Computed values

- short-circuited Ir(001)/BaTiO3(001)/Ir(001) capacitor with a tetragonal P4mm film, 16 cation planes thick, ending in TiO2 below and BaO above, fcc Ir strained to fit the film, abrupt single-domain model: RPBE on r²SCAN+rVV10 geometries (remark: not checked against measurements; carriers spilled into the film in r2SCAN+rVV10, so barriers and fields reflect a pinned band edge, not the interface) ΦBn(P↑) − ΦBn(P↓), averaged over both interfaces 0.74 eV
- TiN/o-Hf0.5Zr0.5O2/TiN stack in short circuit ((001)-oriented Pca2_1 film, Ti-terminated (111) electrodes), 8 cation planes thick, ordered alloy, rock-salt TiN strained to fit the film, abrupt single-domain model, polarization counted from cubic fluorite, with 1/6 O added for each outermost cation at its top interface: TASK on r²SCAN+rVV10 geometries (remark: not checked against measurements; sensitive to spin) ΦBn(P↑) − ΦBn(P↓), averaged over both interfaces 0.24 eV
- MFM capacitor of tetragonal (P4mm) BaTiO3 (001) with its Ru-terminated RuAl(001) top and bottom electrodes shorted, 16 cation planes thick, ending in TiO2 below and BaO above, CsCl-type RuAl strained to fit the film, abrupt single-domain model: LDA on r²SCAN+rVV10 geometries (remark: not checked against measurements; the electrode is strained by up to 5.9%; carriers spilled into the film in r2SCAN+rVV10, so barriers and fields reflect a pinned band edge, not the interface) ΦBn(P↑) − ΦBn(P↓), averaged over both interfaces 0.24 eV
- short-circuited CoSi2(001)/Hf0.5Zr0.5O2(001)/CoSi2(001) capacitor with a ferroelectric Pca2_1 film and Si-terminated electrodes, 8 cation planes thick, ordered alloy, fluorite-type CoSi2 strained to fit the film, abrupt single-domain model, polarization counted from cubic fluorite, with 1 O removed for each outermost cation at its top interface: LDA on r²SCAN+rVV10 geometries (remark: not checked against measurements; the electrode is strained by up to 5.1%) ΦBn(P↑) − ΦBn(P↓), averaged over both interfaces -0.54 eV, net energy change on reversing the polarization from down to up 0.87 J/m²
- short-circuited W(110)/Pca2_1-Hf0.5Zr0.5O2(001)/W(110) heterostructure, 8 cation planes thick, ordered alloy, bcc W strained to fit the film, abrupt single-domain model, polarization counted from cubic fluorite, with Ta in place of all the outermost cations and 1/2 O added for each outermost cation at its top interface: PBEsol on r²SCAN+rVV10 geometries (remark: not checked against measurements) ΦBn(P↑) − ΦBn(P↓), averaged over both interfaces -0.53 eV, net energy change on reversing the polarization from down to up -0.35 J/m²
- short-circuited Mo(110)/Pca2_1-Hf0.5Zr0.5O2(001)/Mo(110) heterostructure, 8 cation planes thick, ordered alloy, bcc Mo strained to fit the film, abrupt single-domain model, polarization counted from cubic fluorite, with 1 O added for each outermost cation at its top interface: TASK on r²SCAN+rVV10 geometries (remark: not checked against measurements) ΦBn(P↑) − ΦBn(P↓), averaged over both interfaces -0.15 eV
- short-circuited thin-film capacitor of (001)-oriented P4mm PbTiO3 contacted by the RuO2 planes of two SrRuO3(001) electrodes, 17 cation planes thick, ending in PbO, cubic perovskite SrRuO3 strained to fit the film, abrupt single-domain model, with Ba in place of all the outermost cations at its top interface: PBEsol on r²SCAN+rVV10 geometries (remark: not checked against measurements; carriers spilled into the film in r2SCAN+rVV10, so barriers and fields reflect a pinned band edge, not the interface; sensitive to spin; a band edge is near the Fermi level in r2SCAN+rVV10, so carriers may spill into the film) ΦBn(P↑) − ΦBn(P↓), averaged over both interfaces -0.31 eV
- shorted capacitor of wurtzite Al0.67Sc0.33N (0001) on Ti-ended TiN(111) and under Ru(0001), 8 cation planes thick, ordered alloy with zigzag chains of the rarer cation, rock-salt TiN and hcp Ru strained to fit the film, abrupt single-domain model: TASK on r²SCAN+rVV10 geometries (remark: not checked against measurements; the bottom electrode is strained by up to 5.6%) ΦBn(P↑) − ΦBn(P↓), averaged over both interfaces -0.58 eV
- short-circuited Ru(0001)/Pca2_1-Hf0.5Zr0.5O2(111)/Ru(0001) heterostructure, 6 cation planes thick, ordered alloy, hcp Ru strained to fit the film, abrupt single-domain model, polarization counted from cubic fluorite, with Y in place of all the outermost cations and 1/2 O removed for each outermost cation at its top interface: PBEsol on r²SCAN+rVV10 geometries (remark: not checked against measurements) ΦBn(P↑) − ΦBn(P↓), averaged over both interfaces -0.32 eV, net energy change on reversing the polarization from down to up -0.14 J/m²
- a shorted capacitor of wurtzite Al0.67Sc0.33N (0001) between Ti-ended TiN(111) electrodes, 8 cation planes thick, ordered alloy with zigzag chains of the rarer cation, rock-salt TiN strained to fit the film, single domain, with 1/3 N added for each outermost cation at its top interface: RPBE on r²SCAN+rVV10 geometries (remark: not checked against measurements; the electrode is strained by up to 5.6%; an interface reacted; carriers spilled into the film in r2SCAN+rVV10, so barriers and fields reflect a pinned band edge, not the interface) ΦBn(P↑) − ΦBn(P↓), averaged over both interfaces 0.37 eV
- Al(111)/w-Al0.67Sc0.33N(0001)/Al(111) capacitor in short circuit, 8 cation planes thick, ordered alloy with zigzag chains of the rarer cation, fcc Al strained to fit the film, abrupt single-domain model, with 1/3 N added for each outermost cation at its top interface: TASK on r²SCAN+rVV10 geometries (remark: not checked against measurements; an electrode reconstructed) ΦBn(P↑) − ΦBn(P↓), averaged over both interfaces -0.21 eV